Computed values

Q: What does DFT (LDA) give for Cd1 O8 W2 Zn1 [P2, monoclinic]?
A: The a-axis lattice constant is 4.782 Å, the unit cell dimension b is 5.769 Å, the lattice constant c is 4.970 Å, the volumetric mass density is 8.157 g/cm³, the avg. NN distance r_NN is 1.886 Å and the lattice parameter β (conventional cell) is 90.90 °.

Q: What does DFT (PBE) give for AlTaO4 [I-4m2] (-3% biaxial strain in the (001) plane, other dimensions held)?
A: The static ε_r is 14.1.

Q: What does DFT (LDA) give for Br2 Mo1 P2 W1 [P-6m2, hexagonal] (remark: doubtful: it includes the strain energy of another functional's geometry)?
A: The ΔH_f is -0.15 eV/atom.

Q: What does DFT (PBEsol) give for Ge1 O4 Si1 [Cmmm, orthorhombic] (under uniaxial strain of +2.4% in the [001] direction)?
A: The longest center-to-vertex distance in the Ge coordination polyhedron is 1.909 Å and the mean lateral strain ε_lat is -0.750 %.

Task: estimate the DFT (PBE) result for Al1 N2 Y1 [I41/amd, tetragonal].
Answer: lowest zone-center optical phonon frequency (negative if imaginary) -296.9 cm-1

Task: estimate the DFT (PBE) result for C2 Mo1 Si1 [P63mc, hexagonal] (+2% (0001) biaxial strain).
Answer: a-axis lattice constant 3.176 Å, lattice constant c 11.06 Å, volumetric mass density 5.087 g/cm³, avg. NN distance r_NN 1.956 Å, d_min(Si–first shell) 1.918 Å and longest center-to-vertex distance in the Si coordination polyhedron 1.953 Å

Q: What does WC give for Al1 N3 Sc1 Y1 [Imm2, orthorhombic]?
A: The harmonic mean of the directional hole effective masses is 0.417 m₀.

Q: What does DFT (PBE) give for La1 O4 Pb1 Sc1 [I4mm, tetragonal]?
A: The cell volume per atom is 15.1 Å³ per atom.